crystal & system & theory & remark & O K-edge XAS peak cross-section (1st of 3 peaks) [Mb] & X-ray absorption cross-section σ at the 2nd of 3 O K-edge peaks [Mb] & maximum cross-section of the 3rd of 3 peaks in the O K-edge absorption spectrum [Mb] \\
\hline
non-crystalline InGaZnO$_{4}$ & O atom (neighbours Ga at 1.87 Å (which has 4 O), Ga at 1.93 Å (4 O), Ga at 1.93 Å (4 O)), undefected host, quenched structure no. 3, broadening width 1 eV, energies corrected to reproduce the experimental peak in ZnO & r2SCAN with a full core hole & not checked against measurements; a learned potential made the glass & 1.38 & 0.56 & 0.41 \\